the gas-phase abstraction HfI4 + CH3 → HfI3 + CH3I
functional: PBE0-D3(BJ)//ωB97X-D3(BJ)
remark: the same calculation in ωB97M-V missed its lab check on activation energies; the saddle lies below the separated products; part of the path wasn't followed, so the barrier may be higher; strong spin-orbit coupling is left out
transition-state enthalpy at 298 K (relative to the separated reactants, doublet path): 41.3 kJ/mol

CHCHCHCC(ads) → CHCHCC(ads) + CH(ads) on Cu(111)
functional: harmonic transition-state theory on rev-vdW-DF2
remark: this method missed its lab check on barriers
200 °C forward rate constant, log10(k/s⁻¹): -4.7
300 °C forward rate constant, log10(k/s⁻¹): -1.7
400 °C forward rate constant, log10(k/s⁻¹): 0.5
lg(k<sub>rev</sub>/s⁻¹) at 300 °C, site-normalised, unit coverages: 9.4

second intermediate of In-As bond breaking in the aqueous etching of InAs by HCl (modeled with the In(OH)<sub>2</sub>(H<sub>2</sub>O)-AsH<sub>2</sub> cluster), 3 further explicit waters, etchant at 1 mol/L, its parts already together, a path on which the metal first binds the new group; at this point: with the bond whole and a new group other than water on the metal
functional: B3LYP-D4/C-PCM
In–As distance to the leaving group: 2.797 Å
d(In–Cl) of the new bond: 2.448 Å
entering group–reaction centre–leaving group bond angle: 96 degrees

t-Hf<sub>0.5</sub>Zr<sub>0.5</sub>O<sub>2</sub>:Ba (P42/nmc) with 6.25% Ba on the cation sublattice and 3.12% charge-compensating V_O on the O sublattice, epitaxial constraint: polar phase (001), biaxial strain -2%, orientation of lowest energy for this phase, 1 SQS, Hf<sub>15</sub>Zr<sub>15</sub>Ba<sub>2</sub>O<sub>62</sub>
functional: DFT-r2SCAN
remark: not checked against measurements; the tetragonal cell is distorted, and is tetragonal only on average
⟨ε<sub>∞</sub>⟩: 4.81

Ti (P63/mmc), Si on Ti's site
functional: DFT-r2SCAN
remark: not checked against measurements
Si defect formation energy (reference: elemental bulk Si): -1.52 eV

alpha-aluminum oxide, substitutional Cu impurity at the Al site (Cu<sub>Al</sub>), charge state -1, total spin 1/2, approximate point group C1
functional: PBEsol on HSE06 geometries
total spin population on the Al atoms: 0.01 electrons
total spin population on the Cu atoms: 0.63 electrons
total spin population on the O atoms: 0.36 electrons

Si<sub>3</sub>Ge:Ga (P-4m2, [Ga] = 7.5×10²⁰ cm⁻³, 2.08% of Si sites), ordered alloy, periodic array of neutral dopants, site beside 2 Si and 2 Ge, at the undoped r2SCAN lattice, site symmetry mm2, no spin-orbit coupling
functional: TASK on r2SCAN geometries
remark: not checked against measurements; another form is close in energy, and other methods may prefer it
v<sub>doped</sub>/v<sub>undoped</sub> (band velocity at the Fermi surface, supercell folding corrected): 0.99
fraction of spectral weight remaining in the unfolded band at the Fermi surface (FS): 92 %
Ga character of the band at the Fermi surface: 4.8 %
contribution of the replaced host atom to the band at the Fermi surface before doping: 1.4 %

BaAl2Si2 (I4/mmm), r2SCAN structure
functional: DFT-r2SCAN
average carrier speed at the Fermi level: 6.50 ×10⁵ m/s

vapor-phase conversion of Pt(CH<sub>2</sub>CHCH<sub>2</sub>)<sub>2</sub> and Zn(C<sub>2</sub>H<sub>5</sub>)<sub>2</sub> into Pt(CH<sub>2</sub>CHCH<sub>2</sub>)(C<sub>2</sub>H<sub>5</sub>) and Zn(CH<sub>2</sub>CHCH<sub>2</sub>)(C<sub>2</sub>H<sub>5</sub>) by exchange of ligands
functional: transition-state theory with Eckart tunneling on PBE0-D3(BJ)//ωB97X-D3(BJ)
remark: not checked against measurements
log₁₀[k<sub>∞</sub>(100 °C)/(cm³ molec⁻¹ s⁻¹)]: -21.6
log₁₀[k<sub>∞</sub>(200 °C)/(cm³ molec⁻¹ s⁻¹)]: -19.5
log₁₀[k<sub>∞</sub>(300 °C)/(cm³ molec⁻¹ s⁻¹)]: -18.8
log₁₀[k<sub>∞</sub>(400 °C)/(cm³ molec⁻¹ s⁻¹)]: -18.2

F in place of one Al atom in the top plane of the Al(111) surface, F relaxes off the site
functional: BEEF-vdW on rescaled rev-vdW-DF2 geometries
remark: the same calculation in rev-vdW-DF2 missed its lab check on pure metals
reaction energy for substituting F for Al, consuming HF(g) and yielding ½ H<sub>2</sub>(g) and Al(s): -1.30 eV
segregation energy ΔE<sub>seg</sub> referenced to a like site 4.7 Å beneath the surface (negative values favour this site): -1.66 eV

aqueous equilibrium [Ti(H2O)7]⁴⁺ + F⁻ ⇌ [TiF(H2O)5]³⁺ + 2 H2O
functional: r2SCAN-D4/SMD//B3LYP-D4 with no outer waters
remark: the same calculation in ωB97M-V/SMD missed its lab check; the method's mean absolute error on like measurements is 8.8 log units
log K for binding at 25 °C: 37.4

an adlayer of CH3 on Co/Si-terminated CoSi2(110), 1.21 nm² cell
functional: rev-vdW-DF2
Φ(θ = 6.6 nm⁻²): 3.69 eV
mean Bader partial charge summed over each adsorbate, at 6.6 adsorbates per square nanometer: -0.64 e
Φ(θ = 8.2 nm⁻²): 3.49 eV
mean Bader partial charge summed over each adsorbate, at 8.2 adsorbates per square nanometer: -0.64 e
Φ(θ = 9.9 nm⁻²): 3.66 eV
mean Bader partial charge summed over each adsorbate, at 9.9 adsorbates per square nanometer: -0.64 e

a bilayer of α-In2Se3 (fourfold side down) on α-In2Se3 (fourfold side up) in AcBbA AbBcA stacking, at +2% biaxial strain, sites lettered from the bottom, anions in capitals
functional: rev-vdW-DF2
remark: not checked against measurements; a layer's own planes slip at some shifts, so it may keep its form only by symmetry; sensitive to the choice of valence shells
interlayer sliding energy measured from the AcBbA BcCaB registry: 103.64 meV per unit cell
vertical separation between the closest atomic planes of neighboring layers: 3.841 Å

Ru(0001) clean surface, reaction RuCp2 → Ru(C5H5)* + C5H5* (dissociative adsorption), A = 1.01 nm² per surface cell
functional: r2SCAN+rVV10
ZPE correction to the reaction energy, separated reactants → product: -0.08 eV

MoSi2 (I4/mmm), Ir on Mo's site
functional: DFT-r2SCAN
point-defect relaxation volume from a 225-site supercell calculation: -0.9 Å³
shortest defect–Si distance: 2.65 Å
QTAIM charge of the Ir defect atom: -1.29 e

Si-Si bond scission by HF(aq) in SiH<sub>2</sub>(OH)-Si(SiH<sub>3</sub>)<sub>2</sub>GeH<sub>3</sub> (a molecular model of SiGe), 3 added explicit waters, c(etchant) = 1 mol/L, along the associative path
functional: ωB97M-V/C-PCM//B3LYP-D4
remark: this method missed its lab check; the change with temperature is unreliable
log₁₀(k<sub>TST</sub>/s⁻¹) per bond (80 °C, [etchant] = 1 M): 1.5

isolated slab with 6 metal-atom layers built from bulk ferroelectric Pca21 HfO<sub>2</sub> in the (001) orientation, bulk P ∥ c, 3 H<sub>2</sub>O/face taken up in a 26 Å² cell, P+ and P− faces as cut
functional: r2SCAN+rVV10
remark: not checked against measurements; the film left that phase as it relaxed, and what it became depends on the search
mean Bader charge of H2O bound to no cations (at the polarization's positive face): 0.00 e

silver at the [1-10] tilt Σ3 (111) symmetric coincidence-site-lattice grain boundary in BCC Mo, one impurity atom per 0.69 nm²
functional: DFT-r2SCAN
remark: only its sign was checked against measurements
solute-induced change in the work of separation per solute atom in the Rice-Wang model, solute staying where cleavage leaves it (negative = embrittling): -0.79 eV
change in the Griffith work of interfacial separation due to the solute (solute left at the site where cleavage finds it): -0.18 J/m2

bare C54-TiSi2(001), reaction [C2H3O2]* + Hf(NMe2)4 → NMe2* + [C2H3O2]Hf(NMe2)3* (Hf(NMe2)4 = tetrakis(dimethylamido)hafnium) at a full inhibitor layer of acetic acid (bound by AcOH → C2H3O2* + H*; 3.2 per nm²), less one molecule per cell,, 1.57 nm² cell
functional: r2SCAN+rVV10
remark: not checked against measurements; an unconfirmed saddle; the slab has a lower form
transition-state energy relative to the separated reactants: -0.29 eV
barrier height measured from the adsorbed state: 1.40 eV

amorphous Ta<sub>2</sub>O<sub>5</sub> (4.7 OH per nm²) that has undergone O-H* + MoO<sub>2</sub>Cl<sub>2</sub> → O-MoO<sub>2</sub>Cl* + HCl, reaction MoO2Cl* + H2 → MoHOCl(OH)*, supercell area 1.27 nm², p<sub>gas</sub> = 10 Pa
functional: transition-state theory on r2SCAN+rVV10
remark: not checked against measurements; one patch of a glass that a learned potential made; the adsorbed and transition states count from slightly different forms of the surface; the precursor's own reaction is doubtful; the product can fall back, so it assumes a further step that takes 1 s; the reference surface relaxed to a lower form; the slab has a lower form; with estimated vibrations
log10 of net reaction events per site per second at 150 °C, disregarding competing reactions: -15.3
log10 of net reaction events per site per second at 250 °C, disregarding competing reactions: -14.4
log10 of net reaction events per site per second at 350 °C, disregarding competing reactions: -13.9
log10 of net reaction events per site per second at 450 °C, disregarding competing reactions: -13.6

gas-phase insertion reaction of SiF<sub>2</sub> with RhCl(CO)<sub>2</sub> giving Rh(SiClF<sub>2</sub>)(CO)<sub>2</sub>
functional: CCSD(T)//ωB97X-D3(BJ)
remark: the same calculation in ωB97M-V missed its lab check on transition metals' reaction enthalpies
ΔH of reaction at 298 K: -227.8 kJ mol⁻¹

La<sub>2</sub>CuGe<sub>6</sub> (Amm2, no. 38), after r2SCAN structural relaxation, unit cell with b < a < c
functional: LAK + Boltzmann transport with a constant mean free path
remark: not checked against measurements
transverse orbital magnetoresistance Δρ/ρ at Bλ = 100 T nm (averaged over three axes): 3.7 %
transverse orbital magnetoresistance Δρ/ρ at Bλ = 1000 T nm (averaged over three axes): 95 %
longitudinal orbital magnetoresistance Δρ/ρ at Bℓ = 100 T nm, averaged over three axes: 1.4 %
longitudinal orbital magnetoresistance Δρ/ρ at Bℓ = 1000 T nm, averaged over three axes: 19 %

the gas-phase dissociative ionization e⁻ + Al(CH2SiMe3)Cl2 → AlCl2 + CH2SiMe3⁺ (rearranged) + 2 e⁻
functional: B2GP-PLYP-D3(BJ)//ωB97X-D3(BJ)
remark: not checked against measurements
thermochemical reaction threshold ΔE(0 K): 10.08 eV

2H-molybdenum disulphide (P6<sub>3</sub>/mmc, no. 194), substitutional Y impurity at the Mo site (Y<sub>Mo</sub>)
functional: r2SCAN+rVV10
remark: this charge state isn't settled
Bader charge of the Y atom in charge state -1: 1.74 e